| compound | space group | functional | remark | E<sub>mix</sub> (ref. Sc<sub>2</sub>Te<sub>3</sub> and Al<sub>2</sub>Te<sub>3</sub>, both R-3) [meV/atom] |
|---|---|---|---|---|
| Sc<sub>3</sub>AlTe<sub>6</sub> | R-3 | HSE06 | doubtful: it includes the strain energy of another functional's geometry | 22.91 |